[MACE-MPA-0 (machine-learned potential)] tetragonal CrPt10W (space group I4/mmm): transverse sound velocity vt of the polycrystalline aggregate = 1.881 km/s, Debye temperature from elastic constants = 253.9 K
[PET-OMAD-S (machine-learned potential)] monoclinic Ag2GeS2Se2Zn (space group C2): transverse sound velocity vt of the polycrystalline aggregate = 1.910 km/s, Debye temperature from elastic constants = 226.9 K
[PET-OMat-S (machine-learned potential)] monoclinic AlBa3In3Pt3Zn2 (space group Cm): transverse sound velocity vt of the polycrystalline aggregate = 1.494 km/s, Debye temperature from elastic constants = 165.9 K
[HSEsol] CdPb3Se4 (space group Pm-3m): transverse sound velocity vt of the polycrystalline aggregate = 1.944 km/s, Debye temperature from elastic constants = 215.3 K
[MACE-MPA-0 (machine-learned potential)] cubic As3Ba4K4P (space group P-43m): transverse sound velocity vt of the polycrystalline aggregate = 1.884 km/s, Debye temperature from elastic constants = 184.4 K
[MACE-MPA-0 (machine-learned potential)] monoclinic GaGe3In2La3Y3 (space group C2): transverse sound velocity vt of the polycrystalline aggregate = 2.276 km/s, Debye temperature from elastic constants = 251.0 K
[PBEsol] orthorhombic AuV (space group Pmma): transverse sound velocity vt of the polycrystalline aggregate = 2.152 km/s, Debye temperature from elastic constants = 293.7 K
[PBEsol] Cd3HgSeS2Te (space group Cm): transverse sound velocity vt of the polycrystalline aggregate = 1.560 km/s, Debye temperature from elastic constants = 172.7 K
[PBEsol] rhombohedral FeLa2MgO6 (space group R-3): transverse sound velocity vt of the polycrystalline aggregate = 3.051 km/s, Debye temperature from elastic constants = 454.5 K
[PBEsol] monoclinic BaHfNa2SSe3 (space group Cm): transverse sound velocity vt of the polycrystalline aggregate = 1.568 km/s, Debye temperature from elastic constants = 175.0 K
[PBEsol] monoclinic Ge2O8SiSn (space group C2/m): transverse sound velocity vt of the polycrystalline aggregate = 4.679 km/s, Debye temperature from elastic constants = 727.4 K
[MACE-MPA-0 (machine-learned potential)] Li2PbGeTe2SSe (space group Cm): transverse sound velocity vt of the polycrystalline aggregate = 1.412 km/s, Debye temperature from elastic constants = 154.7 K
[HSE06] orthorhombic Cd3Cu (space group Pmm2): transverse sound velocity vt of the polycrystalline aggregate = 1.837 km/s, Debye temperature from elastic constants = 229.1 K
[PBEsol] Ba3Sc2ZrS5O4 (space group P1): transverse sound velocity vt of the polycrystalline aggregate = 2.812 km/s, Debye temperature from elastic constants = 342.2 K
[PBEsol] tetragonal NSc2VZn (space group P4/mmm): transverse sound velocity vt of the polycrystalline aggregate = 4.304 km/s, Debye temperature from elastic constants = 576.7 K
[PET-OMat-S+D3(BJ) (machine-learned potential)] monoclinic Cd5HgS4Se2 (space group C2): transverse sound velocity vt of the polycrystalline aggregate = 1.685 km/s, Debye temperature from elastic constants = 196.0 K
[MACE-MPA-0 (machine-learned potential)] orthorhombic BCCo4Sc2Si2 (space group Amm2): transverse sound velocity vt of the polycrystalline aggregate = 3.631 km/s, Debye temperature from elastic constants = 532.2 K
[MACE-MPA-0 (machine-learned potential)] monoclinic Mo5Pt2W (space group C2/m): transverse sound velocity vt of the polycrystalline aggregate = 2.019 km/s, Debye temperature from elastic constants = 271.1 K
[PBEsol] WAlS3O (space group P-1): transverse sound velocity vt of the polycrystalline aggregate = 2.923 km/s, Debye temperature from elastic constants = 371.4 K
[PET-OMAD-S (machine-learned potential)] orthorhombic AlB4Sc (space group Pmmm): transverse sound velocity vt of the polycrystalline aggregate = 6.408 km/s, Debye temperature from elastic constants = 1010 K
[HSE06] cubic Co3PtSi8 (space group Pm-3m): transverse sound velocity vt of the polycrystalline aggregate = 2.679 km/s, Debye temperature from elastic constants = 382.2 K
[PBEsol] orthorhombic NbO7Y3 (space group Cmcm): transverse sound velocity vt of the polycrystalline aggregate = 3.966 km/s, Debye temperature from elastic constants = 560.7 K
[PBEsol] monoclinic AgAlOS3Zn2 (space group Cm): transverse sound velocity vt of the polycrystalline aggregate = 2.474 km/s, Debye temperature from elastic constants = 317.7 K
[PBEsol] monoclinic Br3Cl2H3ILi3 (space group Cm): transverse sound velocity vt of the polycrystalline aggregate = 1.304 km/s, Debye temperature from elastic constants = 152.2 K
[HISS] tetragonal GaLa4Mg2N2Tl (space group I4/mmm): transverse sound velocity vt of the polycrystalline aggregate = 2.834 km/s, Debye temperature from elastic constants = 327.2 K
[PBEsol] KRb3SeTe (space group R3m): transverse sound velocity vt of the polycrystalline aggregate = 1.391 km/s, Debye temperature from elastic constants = 130.6 K
[PBEsol] orthorhombic AgPt4Ti5 (space group Pmmm): transverse sound velocity vt of the polycrystalline aggregate = 2.593 km/s, Debye temperature from elastic constants = 348.8 K
[r²SCAN] trigonal EuLaPd2Sb2 (space group P-3m1): transverse sound velocity vt of the polycrystalline aggregate = 1.883 km/s, Debye temperature from elastic constants = 213.1 K
[PBEsol] orthorhombic O4ScV (space group Cmcm): transverse sound velocity vt of the polycrystalline aggregate = 3.689 km/s, Debye temperature from elastic constants = 520.4 K
[MACE-MPA-0 (machine-learned potential)] monoclinic OSZn2 (space group Pm): transverse sound velocity vt of the polycrystalline aggregate = 2.648 km/s, Debye temperature from elastic constants = 351.8 K
[PBEsol] orthorhombic As3B3Ga2Sb2 (space group Imm2): transverse sound velocity vt of the polycrystalline aggregate = 3.202 km/s, Debye temperature from elastic constants = 398.3 K
[PBEsol] monoclinic GaLaSe2 (space group P21/m): transverse sound velocity vt of the polycrystalline aggregate = 2.452 km/s, Debye temperature from elastic constants = 281.0 K